bare (0001)-oriented ruthenium surface, surface Ru atom (bonded to 9 Ru, and to F of the adsorbate; level with the adsorbate-free surface's top heavy atom; one of 9 alike) beside reacted ClF3 (split into Cl (on Ru) and 3 × F (on Ru)), adsorption density 0.99 nm⁻² / PBEsol ΔSCF on r2SCAN+rVV10 geometries (remark: its lab check passed, but had no case like this; other products may be lower) / core-level Ru 3d5/2 binding energy (from the Fermi level, calibrated to one measured line) 279.77 eV / core-level Ru 3d5/2 binding-energy shift (relative to the substrate's own line) -0.23 eV
bare RuAl(110), Ru atom (bonded to 6 C, and to 2 Al and 2 Ru of the surface) of intact adsorbed (2,4-dimethylpentadienyl)(ethylcyclopentadienyl)ruthenium, coverage 1.00 per nm² / RPBE ΔSCF on r2SCAN+rVV10 geometries (remark: its lab check passed, but had no case like this; partly dissociated, with a bond stretched by over 18%; its calibration, in a metal, may not carry over; less sure for a transition metal in a compound) / core-level Ru 3d5/2 binding energy (from the Fermi level, calibrated to one measured line) 279.57 eV